{"compound": "MoWCo₄Ni₂", "space_group": "Cmmm", "method": "r²SCAN", "crystallographic density D_x [g cm⁻³]": 11.54, "avg. NN distance r_NN [Å]": 2.513, "a [Å]": 5.103, "lattice constant b [Å]": 6.996, "c lattice constant [Å]": 5.104, "mean W–neighbor distance (12 nearest neighbors) [Å]": 2.526}
{"compound": "CuAg₃Zn₂Si₂Te₈", "space_group": "C2", "method": "GGA-PBEsol", "crystallographic density D_x [g cm⁻³]": 5.848, "avg. NN distance r_NN [Å]": 2.588, "a [Å]": 8.560, "lattice constant b [Å]": 12.34, "c lattice constant [Å]": 8.574, "β (conventional cell) [°]": 90.01}
{"compound": "MnFeTi₃O₈", "space_group": "Cm", "method": "r²SCAN", "remark": "not the ground state", "crystallographic density D_x [g cm⁻³]": 4.409, "avg. NN distance r_NN [Å]": 1.956, "a [Å]": 10.47, "lattice constant b [Å]": 5.959, "c lattice constant [Å]": 4.974, "β (conventional cell) [°]": 111.8}
{"compound": "Ti₂Fe₂CoIrIn₂", "space_group": "P4̄m2", "method": "r²SCAN", "crystallographic density D_x [g cm⁻³]": 10.05, "avg. NN distance r_NN [Å]": 2.621, "mean Ir–neighbor distance (8 nearest neighbors) [Å]": 2.667, "mean Co–neighbor distance (8 nearest neighbors) [Å]": 2.619}
{"compound": "Ba₄Sr₃CaTe₈", "space_group": "R3̄m", "method": "r²SCAN", "crystallographic density D_x [g cm⁻³]": 4.841, "avg. NN distance r_NN [Å]": 3.376, "a [Å]": 9.681, "c lattice constant [Å]": 23.75, "mean Sr–neighbor distance (6 nearest neighbors) [Å]": 3.368, "mean Ca–neighbor distance (6 nearest neighbors) [Å]": 3.312}
{"compound": "Y₄N₂BrCl₅", "space_group": "Cm", "method": "r²SCAN", "crystallographic density D_x [g cm⁻³]": 3.806, "avg. NN distance r_NN [Å]": 2.518, "a [Å]": 15.79, "lattice constant b [Å]": 3.840, "c lattice constant [Å]": 10.64, "β (conventional cell) [°]": 120.0}
{"compound": "CaCu₂Pd₂Zn₂", "space_group": "Imm2", "method": "r²SCAN", "crystallographic density D_x [g cm⁻³]": 7.791, "avg. NN distance r_NN [Å]": 2.547, "a [Å]": 5.049, "lattice constant b [Å]": 6.588, "c lattice constant [Å]": 6.546, "mean Cu–neighbor distance (11 nearest neighbors) [Å]": 2.755}
{"compound": "Mg₂Y₂Rh₄Sn₃Si", "space_group": "Cm", "method": "r²SCAN", "crystallographic density D_x [g cm⁻³]": 7.339, "avg. NN distance r_NN [Å]": 2.636, "a [Å]": 15.85, "lattice constant b [Å]": 4.368, "c lattice constant [Å]": 7.601, "β (conventional cell) [°]": 118.5}